tetragonal AlPd2 (I4/mmm) by PET-OMAD-S (machine-learned potential) → lowest optical phonon at the zone centre (negative if imaginary) 117.8 cm⁻¹
tetragonal LaSiAl3 (I4mm) by PBEsol+D3(BJ) → volume 19.1 Å³ per atom
tetragonal Ti2CoNi3Al6 (I4mm) by r²SCAN → volume 13.1 Å³ per atom
tetragonal Sr4La2AlInO2 (I4/mmm), same cell size and shape as Ca4La2AlInO2 by r²SCAN → calculated band gap 0.00 eV
monoclinic MgSnZn2Te4 (C2/m) by DFT-LDA → density of states within about 0.2 eV of the Fermi level 0.161 states/eV per atom
monoclinic PdTeO3 (P21/m), (001) biaxial strain, ε = -1% by r²SCAN+rVV10 (remark: without LO-TO splitting) → highest zone-center phonon frequency 698 cm⁻¹
hexagonal Sc2Ni2Te (P-6m2), same cell size and shape as Y2Ni2Te by GGA-PBEsol → mean distance to the nearest neighbour 2.703 Å, mean distance from the Sc site to its 9 nearest neighbours 2.972 Å
AlSi5Mo2Ru4 (I4/mmm) by r²SCAN → density 8.167 g/cm³, mean distance to the nearest neighbour 2.525 Å, lattice constant a 4.153 Å, lattice constant c 18.01 Å, mean distance from the Al site to its 8 nearest neighbours 2.565 Å
trigonal Ba3HfZr2O9 (P-3m1), +2.25% shear, axes [0001] and [11-20] by evGW0@r²SCAN → calculated band gap 5.00 eV
tetragonal TaRuAl (I4mm) by GGA-PBEsol (remark: without LO-TO splitting) → highest zone-center phonon frequency 337 cm⁻¹
Mg4Sn3GeN8 (P1) by HSE → calculated band gap 2.68 eV
tetragonal AuInAt4 (I-4) by PET-MAD-S 1.6 (machine-learned potential) (remark: without LO-TO splitting) → highest zone-center phonon frequency 155 cm⁻¹
tetragonal TaNbCo2Si2 (P-4m2), (001) biaxial strain, ε = +1.5% by r²SCAN → lowest optical phonon at the zone centre (negative if imaginary) 145.8 cm⁻¹, mean electronic relative permittivity 19.33, long-wavelength refractive index (mean over directions) 4.396
monoclinic Ti2SnPtSe8 (P2/m) by r²SCAN+D3(BJ) → mean distance from Ti to its 6 nearest neighbours 2.574 Å
monoclinic Na2Hf2O5 (C2/m), uniaxial strain ∥ [100]: +0.75% by r²SCAN (remark: without LO-TO splitting) → highest zone-center phonon frequency 813 cm⁻¹
orthorhombic Hf3Rh6Zn2Ga (Immm) by r²SCAN → density of states within about 0.4 eV of the Fermi level 0.438 states/eV per atom